| Compound | Space group | Case | Method | Remark | Result |
|---|---|---|---|---|---|
| SiMe3(NMe2) adsorbed on AlN(10-10), with one F on each top Al and one H on each top N | - | coverage 1.08 per nm², intact | HSE06-D3//r²SCAN+rVV10 | not checked against measurements | E_ad (negative values indicate attraction to the surface) -0.70 eV |
| the reaction C2H5* → CH3CH* + H* on Rh(100) | - | - | harmonic transition-state theory on RPBE//rev-vdW-DF2 | - | decadic logarithm of the forward rate coefficient in s⁻¹ at 200 °C 10.6; decadic logarithm of the forward rate coefficient in s⁻¹ at 300 °C 11.0; decadic logarithm of the forward rate coefficient in s⁻¹ at 400 °C 11.4; log10 k_b (s⁻¹ per site, unit coverages) at 300 °C 8.0 |
| InP | F-43m | As_P at the P core of the 30° Shockley partial dislocation, Burgers vector 1/6⟨112⟩, line along ⟨110⟩, glide plane (111), core structure: glide set, with its core atoms paired along the line, one defect per 16.7 Å of line | r2SCAN meta-GGA | this method missed its lab check in Si | dislocation binding energy of the defect with charge 0, positive if attractive 0.09 eV |
| In-Ga-O in the amorphous phase (In:Ga at. ratio 2:1) | - | O atom (neighbours Ga at 1.82 Å (which has 4 O), In at 2.04 Å (5 O), In at 2.19 Å (6 O)), defect-free, quenched sample 4, 1 eV broadening, energy scale calibrated to ZnO's measured peak | r²SCAN with a full core hole | such values missed their lab check; a learned potential made the glass | O K-edge absorption threshold (taken at a cross-section of 0.25 Mb) 531.83 eV; absorption-weighted mean photon energy ⟨E⟩ at the O K edge from 528 to 548 eV 538.50 eV; photon energy of the 1st of 4 absorption maxima at the oxygen K edge 533.7 eV; energy of the 2nd of 4 maxima in the oxygen K-edge X-ray absorption spectrum 537.6 eV; E_peak (O K-edge absorption, peak 3 of 4) 539.8 eV; O K-edge XANES peak energy (peak 4 of 4) 544.8 eV |